First-principles data

crystal  symmetry  case  theory  remark  result
product complex of the gas-phase abstraction NbH3Cp2 + O → NbH2Cp2 + OH  -  in the S = 1 spin state  PW6B95-D3(BJ)//ωB97X-D3(BJ)  not checked against measurements  enthalpy at 298 K with respect to the infinitely separated reactants -197.5 kJ/mol
Pd2Si (dipalladium silicide)  P-62m  Y incorporated on the Si sublattice, most favorable crystallographically distinct site, rich conditions limited only by the pure elements or spontaneous vacancies, no other intermetallics or compounds included  optB86b-vdW on r2SCAN geometries  not checked against measurements  solution energy of Y under Pd-rich conditions, relative to bulk Y -1.85 eV; solution energy of Y under Si-rich conditions, relative to bulk Y 0.17 eV
cluster of 6 Zn atoms on the bare RuAl(110) surface  -  lowest-lying isomer found, unreacted with the support  RPBE  the same calculation in r2SCAN+rVV10 missed its lab check; a larger cell may hold a lower, longer shape  cluster binding energy per atom vs. separated adatoms on the surface (positive = bound) 0.10 eV; single-atom removal energy, referenced to an isolated adatom on the surface 0.20 eV; energy per metal atom referenced to the bulk phase of the metal -0.53 eV; cluster binding energy per atom with respect to atoms in vacuum (> 0 if bound) 1.27 eV; fragmentation energy into adsorbed clusters of 4 and 2 atoms 0.29 eV; fragmentation energy into adsorbed clusters of 3 and 3 atoms -0.20 eV
a free-standing (0001) film of 6 cation layers cut from wurtzite (P63mc) ZnO  -  2×2 cell, with 3 × (Cl⁻ added on the positive face and H⁺ added on the negative face) per 36 Å² cell  r2SCAN+rVV10  not checked against measurements  interplanar spacing of cation planes 1 and 2, indexed from the surface the polarization points toward 2.695 Å; interplanar spacing of cation planes 2 and 3, indexed from the surface the polarization points toward 2.644 Å; interplanar spacing of cation planes 3 and 4, indexed from the surface the polarization points toward 2.642 Å; interplanar spacing of cation planes 4 and 5, indexed from the surface the polarization points toward 2.643 Å; interplanar spacing of cation planes 5 and 6, indexed from the surface the polarization points toward 2.649 Å
saddle point for the gas-phase InClI2 + HI → InI3 + HCl protonolysis reaction  -  via the spin-singlet route  ωB97X-D3(BJ)  -  In···Cl separation in the bond undergoing cleavage 2.46 Å; MBO(In–Cl) for the breaking bond 0.67; H···I separation in the bond undergoing cleavage 1.78 Å; MBO(H–I) for the breaking bond 0.63; In···I separation in the nascent bond 2.83 Å; In–I Mayer bond order (forming bond) 0.57
CuAl2  I4/mcm  randomly placed Ar atoms on Al sites, 2.9 per 100 lattice sites, or 4% of the Al sites  DFT-PBEsol  many defects may have changed form on relaxing  typical spacing from one argon atom to the closest other argon atom 5.00 Å; typical interatomic distance from argon to the closest copper atom 2.87 Å; typical interatomic distance from argon to the closest aluminum atom 2.85 Å; typical spacing from one copper atom to the closest other copper atom 2.44 Å; typical interatomic distance from copper to the closest aluminum atom 2.50 Å; typical spacing from one aluminum atom to the closest other aluminum atom 2.71 Å
monoclinic zirconium oxide  P21/c  pair made of N incorporated on the O sublattice and Ti incorporated on the Zr sublattice, charge +2, spin 1/2, on the O site with 3 Zr at a mean 2.09 Å, about C1 symmetry, nucleus: Ti with 6 O at 1.92 to 2.28 Å and 1 N at 2.02 Å, part of the defect, 2.02 Å from the atom with the most spin  PBEsol on HSE06 geometries  -  local spin population from Voronoi analysis -0.024 electrons
splitting of surface-bound AlH(CH3)2 into surface-bound Al(CH3)2 and H on the Al/Sc-terminated (111) face of Al3Sc already carrying 8.6 adsorbed bromine atoms per square nanometer  -  1.16 nm² surface supercell  harmonic transition-state theory on optB88-vdW//rev-vdW-DF2  the same calculation in rev-vdW-DF2 missed its lab check on clean surfaces' barriers; the saddle has no imaginary mode on a rigid slab  log10(k_f/s⁻¹) at 200 °C 12.7; log10(k_f/s⁻¹) at 300 °C 12.6; log10(k_f/s⁻¹) at 400 °C 12.6
reaction in which aqueous acid, as H3O⁺, hydrolyzes the Sn–N bond of a Sn(OH)3-NHSn(OH)3 cluster mimicking an oxidized tin nitride surface  -  with 3 extra water molecules treated explicitly, 1 mol L⁻¹ etchant, via hydrolysis  B3LYP-D4/C-PCM  this method missed its lab check; rough, as its top isn't a saddle; the metal has fewer neighbors than in many solids, so may react far more easily than its film; the metal may hold too few waters; ωB97M-V's barriers on metals are below measured ones; forms with a further bridge, which can be much lower, were left out  free-energy increase ΔG at 25 °C between the two states identified by ωB97M-V as setting the barrier 56.2 kJ/mol
Ir(111)-(2×2)-O (θ = 1/4, fcc sites)  -  Cl atom (bonded to In, and to Ir of the surface; one of 2 alike) of intact adsorbed InCl3, θ = 0.98 nm⁻²  r2SCAN+rVV10  partly dissociated, with a bond stretched by over 18%  internuclear distance of the chlorine-indium bond 2.78 Å; Cl–Ir(surf) bond length 2.38 Å; Δz above the uppermost heavy atom of the adsorbate-free surface 1.2 Å
gas-phase ion-pair formation e⁻ + CoCp(CO)(OH2) → Co(CO)(OH2)⁺ + Cp⁻ + e⁻  -  -  ωB97M-V//ωB97X-D3(BJ)  not checked against measurements; a ground state's spin is unsure  thermodynamic energy threshold E_thr at 0 K 7.16 eV
GaAs (gallium(III) arsenide)  F-43m  C substituting for As at the Ga-core vacancy-type Frank partial dislocation, (111) stacking fault bounded by a 1/3⟨111⟩ partial running along ⟨110⟩, minimum-energy core found, linear defect density 1 per 16.0 Å  HSE06 on r2SCAN geometries  the same calculation in r2SCAN missed its lab check in Si; includes the potential of a charged line, which depends on the cell  binding energy to the dislocation in charge state -1 (positive = attractive) 0.39 eV
metathesis reaction GeCl3CH2CH3 + Zn(C2H5)2 → GeCl2(CH2CH3)2 + Zn(C2H5)Cl in the gas phase  -  -  ωB97X-D3(BJ)  -  r(Ge–C) for the bond formed in the first product 1.93 Å; Mayer's bond order for the new germanium-carbon bond in the first-listed product 1.04; first product's Hirshfeld charge on germanium 0.42 e; r_Zn–Cl (new bond in product 2) 2.11 Å; Mayer bond order (MBO) of the newly formed Zn–Cl bond in the second product 1.02; net charge on Zn in the second product from Hirshfeld population analysis 0.50 e
CH3CH2I* → CH2CH2I* + H* on Ru(0001) already carrying 4.9 × 10¹⁴ C2H5/cm²  -  1.02 nm² surface supercell  optB88-vdW//rev-vdW-DF2  the same calculation in rev-vdW-DF2 missed its lab check on clean surfaces' barriers; the layer has a lower arrangement that the search missed; the barrier may be too high, as the path starts above the reactants' lowest state; the search may have missed a lower arrangement of the layer; the clean surface's value is doubtful  change in transition-state energy from the clean surface, with both energies relative to the gas 1.50 eV
gaseous VO(OEt)3⁺  -  doublet, cation of: triethoxooxovanadium  ωB97X-D3(BJ)  -  lowest Hirshfeld spin population on one ethoxo ligand 0.00; highest Hirshfeld spin population on one ethoxo ligand 0.95
a-GaZnO (Ga:Zn = 5:1)  -  Ga atom (with a share of the trapped electrons; neighbours O at 1.85, 1.97 and 2.01 Å; nearest metal Ga at 2.51 Å; 1.44 Å from the defect) at an O vacancy (charge 0; the missing O was bonded to 3 Ga; nearest metals Ga at 1.3 Å, Ga at 1.4 Å, Ga at 3.0 Å, Ga at 3.2 Å and Ga at 3.5 Å)  LAK on r2SCAN geometries  such values missed their lab check; a learned potential made the glass; includes a lasting rearrangement of the glass  gallium-71 quadrupolar coupling C_Q 27.5 MHz; asymmetry parameter of the nuclear quadrupole interaction 0.84
slab model of the orthorhombic Pca21 Hf0.5Zr0.5O2 (100) surface (free-standing, 6 cation layers)  -  P along c, Hf/Zr alternating planes, 1×2, bare, 2×In_Hf and 1×V_O per 51 Å² cell, dopants in cation layer 2 from the undoped film's lower-vacuum-level face  r2SCAN+rVV10  not checked against measurements  dopant-induced mean bond-vector change of cation layer 1 (layers counted from the face with the higher vacuum level prior to doping) 0.01 Å; dopant-induced mean bond-vector change of cation layer 2 (layers counted from the face with the higher vacuum level prior to doping) 0.02 Å; dopant-induced mean bond-vector change of cation layer 3 (layers counted from the face with the higher vacuum level prior to doping) 0.03 Å; dopant-induced mean bond-vector change of cation layer 4 (layers counted from the face with the higher vacuum level prior to doping) 0.11 Å; dopant-induced mean bond-vector change of cation layer 5 (layers counted from the face with the higher vacuum level prior to doping) 0.37 Å; dopant-induced mean bond-vector change of cation layer 6 (layers counted from the face with the higher vacuum level prior to doping) 0.56 Å
single Ca atom on freestanding 1H-WSe2 monolayer with two adjacent Se column vacancies (four Se atoms missing)  -  -  HSE06+rVV10 on r2SCAN+rVV10 geometries  the same calculation in r2SCAN+rVV10 missed its lab check; an electronic state is unsure; the highest hop lies on one face, not in the crossing  relative energy of the permeation transition state (reference: isolated atom) -1.96 eV; ΔE_TS for passing through the sheet (ref. adatom on pristine sheet) -1.22 eV
amorphous 3:2:1 indium-gallium-zinc oxide  -  In atom (with a share of the trapped electrons; neighbours O at 2.05, 2.09 and 2.23 Å; nearest metal Ga at 2.62 Å; 2.1 Å from the defect) at an O vacancy holding one H (charge -1; as H on metal; the missing O was bonded to 2 In, 1 Ga and 1 Zn; nearest metals Ga at 2.1 Å, In at 2.1 Å, Zn at 2.5 Å, In at 2.5 Å and In at 3.6 Å)  r2SCAN ΔSCF  not checked against measurements; a learned potential made the glass; metals trap two of the electrons, and in HSE06 such forms are almost never as stable as charge +1; includes a lasting rearrangement of the glass; without the cell's charged background, about 0.2 eV higher per unit of positive charge  E_B(In 3d) − ⟨E_B(In 3d, defect-free film)⟩ -0.12 eV
rhombohedral BaTiO3  R3m  Au on Ba's site  DFT-r2SCAN  -  Bader charge on Au for defect charge state q = +3 1.48 e; Bader charge on Au for defect charge state q = +2 1.30 e; Bader charge on Au for defect charge state q = +1 1.11 e; Bader charge on Au for defect charge state q = -1 0.56 e
short-circuited W(110)/ZrO2(001)/W(110) capacitor with a polar Pca2_1 film  -  8 cation planes thick, bcc W strained to fit the film, abrupt single-domain model, polarization counted from cubic fluorite, with 1/2 H added for each outermost cation at its top interface, polarized away from the top interface  PBEsol with a finer k-mesh on r2SCAN+rVV10 geometries  not checked against measurements; includes any change in the interface's reconstruction  H incorporation energy at the interface vs. the stoichiometric interface and H2 at 0 K (uncorrected) -0.54 eV per H added
(110)-oriented rutile GeO2 with a bare surface  -  reaction Ge(HCOO)3* + HCOOH(g) → Ge(HCOO)4* + H* (on O) at a top Ge atom (originally bonded to 5 O), surface unit cell of 1.43 nm²  r2SCAN+rVV10  not checked against measurements; a state may be metastable; sensitive to the slab's thickness  ΔE_uptake of the ligand -0.49 eV
MoN (molybdenum mononitride)  Pnma  K diffusion via vacancies, on the Mo site, paired with a V_Mo, axes b < c < a, rich limits from the pure elements or spontaneous vacancy formation, competing phases ignored  optB86b-vdW on r2SCAN geometries  the same calculation in r2SCAN missed its lab check; the perfect host can distort, which makes this less sure; a structure wasn't relaxed in its final electronic state; diffusion in real samples may be far faster  diffusion activation energy at the equilibrium vacancy concentration under Mo-rich conditions 3.41 eV; diffusion activation energy at the equilibrium vacancy concentration under N-rich conditions 2.33 eV
bare buckled-dimer Si(100)-p(2×2) surface  -  band of the C-C stretch of CH3 bonded to C (mixed with the N-C stretch of CH2 bonded to C and N; the 3rd highest in wavenumber of 3 such; 2 modes per cell) at the reacting site after the step Hf(NEtMe)4 → Hf(NEtMe)3* + NEtMe*, 1.2 nm² supercell  r2SCAN+rVV10  not checked against measurements; the product may have lower forms  infrared band strength per cell for out-of-plane polarisation 17 km/mol
amorphous Ga2O3  -  Ga atom (bonded to 4 O; 3.69 Å from the defect) at interstitial H (charge -1; as a hydroxyl; nearest metals Ga at 2.5 Å, Ga at 2.5 Å, Ga at 2.8 Å, Ga at 2.9 Å and Ga at 3.1 Å)  LAK on r2SCAN geometries  such values missed their lab check; a learned potential made the glass; metals trap two of the electrons; the sign means little, as η is near 1  gallium-71 quadrupolar coupling C_Q 7.1 MHz
c-indium sesquioxide  -  pair made of Mg incorporated on the In sublattice and Zn incorporated on the In sublattice, 0 charge state, on the indium site with 6 oxygen neighbors between 2.13 and 2.23 Å  DFT-r2SCAN  -  Bader atomic charge at a single In site (distance to defect centre: 4.4 Å) 1.93 e; Bader atomic charge at a single O site (distance to defect centre: 5.7 Å) -1.28 e; Bader atomic charge at a single O site (distance to defect centre: 6.0 Å) -1.28 e
reaction Si2Cl6* → 2 SiCl3* on Ni/Si-terminated NiSi(111) precovered with 0.6 iPr-dad per nm²  -  1.54 nm² cell, iPr-dad: 1,4-diisopropyl-1,4-diazabutadiene  optB88-vdW//rev-vdW-DF2  the same calculation in rev-vdW-DF2 missed its lab check on clean surfaces' barriers; only an estimate, as no saddle converged; the clean surface's cell may differ in width; the clean surface's value is doubtful  change in transition-state energy from the clean surface, with both energies relative to the gas -0.51 eV
a-InZnO (In:Zn = 5:1)  -  O atom (bonded to 4 In; 3.50 Å from the defect) at an O vacancy (charge 0; the missing O was bonded to 3 In; nearest metals In at 1.6 Å, In at 1.7 Å, In at 2.0 Å and In at 3.8 Å)  DFT-r2SCAN  not checked against measurements; a learned potential made the glass; with the core hole its sign may differ  O 1s BE shift (initial state only) vs. mean O BE of the defect-free film -0.35 eV; ΔE_B(O 1s, initial state) with respect to the same site in the defect-free cell -0.48 eV
hydrogenated amorphous silicon (a-Si:H) containing 10% hydrogen (H12Si108 supercell)  -  one Xe atom, at one cell's bottleneck, in a ring of 12 Si atoms, centred 2.44 Å from the nearest atom of the undisturbed glass, closest contact Xe to Si 2.78 Å  PBE0-D3(BJ) on r2SCAN+rVV10 geometries  not checked against measurements; a learned potential made the glass; one of the path's saddles is unconfirmed, so the barrier may be too low; a lower path may be missing  permeation barrier (highest point on the lowest-barrier path through the glass, relative to the free gas) 5.86 eV; diffusion barrier (highest point on the lowest-barrier path through the glass, relative to the lowest-energy site) 6.23 eV
a-InZnO (In:Zn = 2:1)  -  O atom (bonded to 3 In and 1 Zn at 1.98 to 2.35 Å), undefected host, quenched structure no. 5  r2SCAN with semicore states  such values missed their lab check; a learned potential made the glass  ¹⁷O C_Q 2.06 MHz
the gas-phase dissociative ionization e⁻ + PdH(hfac) → PdH + hfac⁺ (rearranged) + 2 e⁻  -  hfac: hexafluoroacetylacetonato  PBE0-D3(BJ)//ωB97X-D3(BJ)  not checked against measurements  thermodynamic energy threshold E_thr at 0 K 12.81 eV
aqueous conversion of [Ce(H2P2O7)(H2O)7]⁺ (capped square antiprismatic, doublet, ligand bound by 2 phosphoryl O, protonated at phosphoryl O ×2) to [Ce(H2P2O7)(H2O)6]⁺ (square antiprismatic, doublet, ligand bound by 2 phosphoryl O, protonated at phosphoryl O ×2)  -  balanced by liquid water; ligand, in any protonation state: pyrophosphate  ωB97M-V/SMD//B3LYP-D4 with no outer waters  not checked against measurements  ΔG°(25 °C) 3.6 kJ/mol